| Crystal | Space group | Case | Method | Remark | Result |
|---|---|---|---|---|---|
| RhPd$_{3}$ | I4/mmm | - | GGA-PBEsol | - | volume per atom 14 Å^3/atom |
| Ta$_{4}$Mo$_{3}$ | R3m | - | HSE06 | - | calculated electronic band gap 0.0 eV |
| half-Heusler YbPtSb | - | neutral N in an interstitial position (N$_\text{i}$), 24 atoms/cell | SG4 | - | electronic DOS in a window of about ±0.4 eV centered on the Fermi energy 0.576 states/eV per atom |
| B11 TiAu | P4/nmm | substitutional Y on the Ti site (Y$_\text{Ti}$), 1 out of 16 | HISS | - | electronic DOS in a window of about ±0.4 eV centered on the Fermi energy 0.393 states/eV per atom |
| MAX-phase Ti$_{2}$AlN | - | substitutional Sb on the Ti site (Sb$_\text{Ti}$), 1 out of 16 | r2SCAN+D3(BJ) | - | electronic DOS in a window of about ±0.4 eV centered on the Fermi energy 0.417 states/eV per atom |
| Mg$_{2}$Zn$_{3}$S$_{5}$ | I-4m2 | - | GGA-PBEsol | - | volume per atom 21 Å^3/atom |
| Mg$_{3}$AlB$_{8}$ | P6/mmm | neutral Al-on-Mg antisite (Al$_\text{Mg}$) (site 1 of 2), 48-atom cell, μ$_{i}$ = μ$_{i}$(pure element) | r²SCAN | - | E$_{f}$ 0.0 eV |
| LaHf2Ir2 | I4/mmm | (100) surface, 8.9 Å film | r2SCAN+SOC | - | electronic DOS in a window of about ±0.2 eV centered on the Fermi energy 1.129 states/eV per atom |
| Nb$_{4}$AlC$_{2}$As | P-6m2 | (11-20) slab, thickness t = 8.0 Å | HSE12s | doubtful: it includes the strain energy of another functional's geometry | surface energy per unit area 2.6 J m⁻² |
| RuCo$_{3}$Ge$_{3}$Si | R3 | neutral Ge vacancy (V$_\text{Ge}$), 32 atoms/cell | GGA-PBEsol | - | electronic DOS in a window of about ±0.4 eV centered on the Fermi energy 0.707 states/eV per atom; spin polarization ratio near the Fermi energy -20.95 %; net spin magnetization integrated over the cell 5.869 μB; highest spin magnetic moment among all atomic sites 0.647 μB |
| Cd5OS4 | I-4m2 | (100) surface, 6.1 Å film | r²SCAN | doubtful: the cells may differ in a second way, such as a distortion that only some of them made, so their differences needn't come from the stated change | ionization potential (IP) 5.8 eV |
| MnFeCoNi | P3m1 | (11-20) slab, thickness t = 4.9 Å | HSE06 | doubtful | work function φ 3.9 eV |
| scheelite-type BaMoO$_{4}$ | I4$_{1}$/a | substitutional Mn on the Mo site (Mn$_\text{Mo}$), 1 out of 4 | HSE06 | - | ΔE$_{sub}$ 5.1 eV |
| BaNi$_{2}$Al$_{9}$ | P6/mmm | substitutional Zn on the Ni site (Zn$_\text{Ni}$), 1 out of 4 | TM | - | electronic DOS in a window of about ±0.4 eV centered on the Fermi energy 0.414 states/eV per atom |
| Sb4SeTe5 | Imm2 | (010) surface, 12.3 Å film | SG4 | doubtful: it includes the strain energy of another functional's geometry | surface energy per unit area 0.1 J m⁻² |
| Nb$_{2}$WMo$_{3}$ | Cmmm | (010) slab, thickness t = 6.7 Å | r2SCAN+SOC | - | electronic DOS in a window of about ±0.2 eV centered on the Fermi energy 0.994 states/eV per atom |
| Sn$_{2}$PtSe$_{6}$ | C2/m | - | HSE06 | - | calculated electronic band gap 1.0 eV |
| AlGeTe$_{3}$ | - | neutral Te vacancy (V$_\text{Te}$) in a sheet, 40 atoms/cell | LDA | - | electron affinity (EA) 4.4 eV |
| Sr$_{3}$PtIn$_{3}$Sn$_{2}$ | P-62m | - | GGA-PBEsol | - | electronic DOS in a window of about ±0.4 eV centered on the Fermi energy 0.435 states/eV per atom |
| PoSbBr | P3m1 | 2D form, 2 monolayers | r2SCAN+D3(BJ) | - | cleaving energy 0.5 J m⁻² |
| SnPt$_{3}$S$_{4}$Se$_{4}$ | Cm | 2D form, 2 monolayers | LDA | doubtful | electron affinity (EA) 5.3 eV |
| Cu$_{3}$SbS$_{4}$ | Pmn2$_{1}$ | - | r²SCAN | - | electronic DOS in a window of about ±0.4 eV centered on the Fermi energy 0.206 states/eV per atom |
| MgYAlGe$_{2}$ | P3m1 | (11-20) slab, thickness t = 8.5 Å | GGA-PBEsol | - | surface energy per unit area 1.1 J m⁻² |
| Fe5Co4 | I4/mmm | (110) surface, 5.9 Å film | GGA-PBEsol | - | calculated electronic band gap 0.0 eV |
| Ba$_{3}$CaPt$_{6}$Cu$_{2}$ | R3m | - | r²SCAN | - | ΔH$_{f}$ -0.7 eV atom⁻¹ |
| Zr$_{2}$VCN$_{2}$ | P3m1 | neutral N vacancy (Vac$_\text{N}$) (next to 6 Zr), 24 atoms/cell | r²SCAN | doubtful: the cells may be in different spin or electronic states, so their differences needn't come from the stated change | electronic DOS in a window of about ±0.4 eV centered on the Fermi energy 0.369 states/eV per atom |
| Hf5In | P4/mmm | (110) surface, 6.6 Å film | MS-B86bl | doubtful: it includes the strain energy of another functional's geometry | surface energy per unit area 1.6 J m⁻² |
| PbSn2S2Se | Cmc21 | (100) surface, 11.3 Å film | r²SCAN | - | ionization potential (IP) 4.5 eV |
| Ba$_{2}$Sr$_{2}$Zn | I4/mmm | substitutional Ca on the Ba site (Ca$_\text{Ba}$), with 25% calcium | r²SCAN | - | electronic DOS in a window of about ±0.4 eV centered on the Fermi energy 1.051 states/eV per atom |
| Hf$_{3}$ZrC$_{2}$N$_{2}$ | R3m | (11-20) slab, thickness t = 8.1 Å | HSE06 | doubtful: it includes the strain energy of another functional's geometry | surface energy per unit area 3.4 J m⁻² |
| MgPd2Zn | I4/mmm | neutral Pd-on-Zn antisite, 32-atom cell | r2SCAN+SOC | - | electronic DOS in a window of about ±0.4 eV centered on the Fermi energy 0.238 states/eV per atom |
| NaAgCd2In2S6 | Pm | - | HSE06 | - | calculated electronic band gap 1.4 eV |